Ti2WB2C2 (space group P-6m2, #187), (10-11)-oriented surface; DFT-r2SCAN; E_surf: 2.8 J m⁻²
YH2IO6 (space group P21/c, #14); r2SCAN+rVV10; net magnetization: 0.0 μB per atom
Pd3AgSe (space group Pa-3), (100) surface; DFT-r2SCAN; E_surf: 0.9 J m⁻²
La3Co4Ni11 (space group Cmmm, #65); DFT-r2SCAN; volume per atom: 14 Å^3/atom
YSc(BO3)2 (space group C2); DFT-r2SCAN; net magnetization: 0.0 μB per atom
MgZnScAlS5 (space group P3m1); DFT-r2SCAN; net magnetization: 0.0 μB per atom
Y2SnSe4 (space group Pmm2, #25); r2SCAN+rVV10; mass per unit volume: 5.05 g/cc; signed distance to the hull of all other phases (positive above): 79 meV per atom; cohesive energy (E_coh): 4.90 eV/atom
Rb3SbTe4 (space group Cmc21); G0W0 with spin-orbit coupling; theoretical VBM–CBM gap: 1.8 eV
VSbP (space group C2/m); r2SCAN+rVV10; net magnetization: 0.0 μB per atom
W2SiO6 (space group Fddd, #70); DFT-r2SCAN; net magnetization: 0.0 μB per atom
Gd3Al5O12 (space group P-3m1); DFT-HSE06; theoretical VBM–CBM gap: 5.0 eV; vs measured: Gd3Al5O12 (garnet, Ia-3d): optical gap 5.87 eV (UV/vis absorption)
Th5AuSiAs3 (space group Imm2, #44), (103)-oriented surface; r2SCAN+rVV10; E_surf: 1.3 J m⁻²
Mn4TiTc3O12 (space group R3c, #161); r2SCAN+U; volume per atom: 11 Å^3/atom
AgTiO2 (space group P2/m, #10); r2SCAN+U; net magnetization: 0.0 μB per atom
TlTeF5 (space group Pnma); G0W0 with the Bethe-Salpeter equation (from r2SCAN) (remark: estimated for the indirect exciton, with the direct one at 6.72 eV); theoretical optical energy gap from BSE on top of G0W0: 6.23 eV
Cu2Mn3Te4 (space group Pna21, #33); DFT-r2SCAN; volume per atom: 25 Å^3/atom